formula  symmetry  system  theory  remark  result
Si_Zn-doped Zn2SnO4 (P4122) at 12.5% site fraction, 3.1×10²¹ Si/cm³  -  periodic array of neutral dopants, site beside 4 O, at the undoped r2SCAN lattice, site symmetry 1, no spin-orbit coupling  TASK on r2SCAN geometries  not checked against measurements; the host is distorted throughout the cell  ΔE on doping of the lowest split VBM level -0.490 eV; SW of the lowest VBM sublevel 11 %; dopant-induced energy shift of the second-lowest-lying state split from the valence-band edge -0.018 eV; spectral weight in the next-to-lowest level arising from valence band edge splitting 18 %; shift upon doping of the third-lowest split VB-edge level 0.138 eV; spectral weight of level 3 (third-lowest in energy) of the split valence band edge 28 %
alpha-quartz SiO2(10-10) carrying 7.6 vicinal silanols per square nanometre  -  band of the O-H stretch of hydrogen-bonded OH bonded to Hf and Si (the higher in wavenumber of 2 such; one mode per cell) at the reacting site after the step O-H* + HfCl4 → O-HfCl3* + HCl, 1.3 nm² cell  r2SCAN+rVV10  not checked against measurements; the product may have lower forms  IR intensity per cell from the dynamic dipole normal to the surface 100 km/mol
perovskite SrZrO3 with 1 Sc for Zr and 1 F for O in 8 formula units  -  lowest arrangement found, stress-free, space group P1, pseudocubic axes a ≤ b ≤ c  DFT-PBEsol  not checked against measurements  a 4.086 angstrom; lattice parameter b 4.087 angstrom; c-axis length 4.088 angstrom; V per formula unit 68.27 Å^3; average M–X–M angle between connected octahedra 154.9 °; maximum deviation of the cell angles from 90° 0.5 °
Rh (metallic rhodium)  Fm-3m  vacancy-assisted yttrium migration, on Rh's site, paired with a vacancy of Rh  RPBE on r2SCAN geometries  not checked against measurements  Em (3D) 1.65 eV; highest saddle-point energy for solute jumps, relative to the most stable solute–vacancy pair 0.39 eV; vacancy–solute binding energy, positive for attraction 0.50 eV
AlH3(N(CH3)3) adsorbed on Al/Ni-terminated NiAl(110) precovered with 0.6 iPr-amd per nm²  -  1.64 nm² cell, iPr-amd: N,N'-diisopropylacetamidinate  optB88-vdW//rev-vdW-DF2  the same calculation in rev-vdW-DF2 missed its lab check on clean surfaces; the clean surface's cell may differ in width  ΔE_ads relative to the clean surface (positive = weaker adsorption) 0.00 eV
unpassivated clean AlAs(110) surface  -  neutral O atom on As's site, 1.36 nm² cell  HSE06-D3(BJ)//r2SCAN+rVV10  r2SCAN+rVV10 missed its lab check; includes a rearrangement of the surface; the dopant has lost some of that site's bonds  segregation energy from the sixth atomic layer to the top atomic layer, negative if favourable -1.12 eV; subsurface segregation energy from layer 6 to layer 2, negative if favored -0.69 eV; subsurface segregation energy from layer 6 to layer 3, negative if favored -0.02 eV; segregation energy from the sixth to the fourth atomic layer, negative if favourable 0.12 eV
monoclinic (P21/c) HfO2 with Ce on 6.25% of the cation sites  -  clamped to the polar phase's (001) plane at +3% biaxial strain, in its own lowest orientation, one quasi-random Hf30Ce2O64 cell  DFT-r2SCAN  not checked against measurements  film energy relative to the polar orthorhombic phase (Pca2_1) film -109.4 meV per formula unit
hydroxylated anatase TiO2(001), with 4.7 terminal OH per nm²  -  F atom (bonded to Mo, and to Ti of the surface; F-Mo 2.06 Å, F-surface Ti 2.03 Å) of intact adsorbed MoF6, coverage 0.78 per nm²  PBEsol ΔSCF on r2SCAN+rVV10 geometries  its lab check passed, but had no case like this; the real surface's full reconstruction is left out; at best metastable, as a reacted form is lower  BE(F 1s) relative to E_vac of the surface prior to adsorption (single-line experimental calibration) 690.80 eV
gaseous Ni(OH)(dmap)  -  name: (1-dimethylamino-2-propoxo)(hydroxo)nickel  ωB97X-D3(BJ)  -  ZPE 5.109 eV
underdense amorphous InGaZnO4 of density 5.24 g/cm³  -  O atom (bonded to 2 Ga and 1 Zn; 2.79 Å from the defect) at an O vacancy with one H 2.5 Å away (charge -1; as H on metal; the missing O was bonded to 1 In and 2 Zn; the metals nearest to the vacant site are Zn at 1.2 Å, In at 1.9 Å, Zn at 2.8 Å, Ga at 3.1 Å and Ga at 3.4 Å)  DFT-r2SCAN  such values missed their lab check; a learned potential made the glass; metals trap two of the electrons, and in HSE06 such forms are almost never as stable as charge +1; the sign means little, as η is near 1  ¹⁷O quadrupolar coupling constant C_Q 3.72 MHz; η (EFG) 0.93
p(2×2) asymmetric-dimer phase of clean Si0.5Ge0.5(100)  -  F atom (bonded to Si of the surface; F-surface Si 1.62 Å) of reacted XeF2 (split into Xe (with no bond to the surface) and 2 × F (on Si)), coverage 0.82 per nm²  r2SCAN ΔSCF on r2SCAN+rVV10 geometries  its lab check passed, but had no case like this; one random arrangement of the alloy; other products may be lower  BE(F 1s) relative to E_vac of the surface prior to adsorption (single-line experimental calibration) 690.06 eV
the reaction MoO2Br2* → MoOBr2* + O* on Mo(110) precovered with 14.3 Al per nm²  -  1.12 nm² cell  r2SCAN+rVV10//rev-vdW-DF2  the same calculation in rev-vdW-DF2 missed its lab check on clean surfaces' barriers; an adsorbed state may be short-lived; it may split as it lands; the barrier may be far too high, as the top wasn't joined to the reactant; no saddle, as the path falls straight to the products  peak energy of the proposed reaction pathway with respect to the adsorbed reactant 0.87 eV